Simulation summary

Cr4AgZnS8 (F-43m) by DFT-PBEsol → density of states within about 0.4 eV of the Fermi level 0.360 states/eV per atom, spin polarisation near the Fermi level 87.92 %, shear modulus (Hill average) 29.79 GPa, Young's modulus (Hill average) 81.13 GPa, elastic constant C11 130.0 GPa, elastic constant C12 81.51 GPa
tetragonal NiRh (#141) by DFT-r2SCAN → density of states within about 0.4 eV of the Fermi level 1.561 states/eV per atom
monoclinic SnTi₂NbS₈ (#5) by DFT (LDA) → density of states within about 0.4 eV of the Fermi level 0.335 states/eV per atom
NpO (Fm-3m) by DFT (LDA) (remark: doubtful) → density of states within about 0.4 eV of the Fermi level 2.123 states/eV per atom, spin polarisation near the Fermi level 71.49 %
orthorhombic ordered Hf₁.₅Zr₀.₅Co (#26), Rh dopant on a Co site (Rh_Co) (next to 5 Hf and 2 Zr), 1/8 substitution by BEEF-vdW → density of states within about 0.4 eV of the Fermi level 0.804 states/eV per atom
trigonal Al₃MnSc₃Si₂ (#157), neutral Sc vacancy (V_Sc), 27-atom host supercell by GAM (remark: not the ground state) → density of states within about 0.4 eV of the Fermi level 0.552 states/eV per atom, spin polarisation near the Fermi level -32.02 %, largest spin moment on one atom 3.413 μB
tetragonal Bi₂MoTi₅ (#139), Hf dopant on a Ti site (Hf_Ti) (14-fold site), 1/20 substitution by SCAN+rVV10 → density of states within about 0.4 eV of the Fermi level 0.870 states/eV per atom
orthorhombic Ag₃Pd₁₃ (#38), neutral Pd vacancy (V_Pd) (site 4 of 7), 32-atom host supercell by DFT-HSE06 → density of states within about 0.4 eV of the Fermi level 0.895 states/eV per atom